Computed values

Q: What does DFT (PBE) give for LiRuAl2 (space group Fm-3m, no. 225)?
A: The enthalpy of formation is -0.5 eV/atom.

Task: estimate the DFT (r2SCAN) result for Ca(OH)F (space group P21/m, no. 11).
Answer: enthalpy of formation -2.8 eV/atom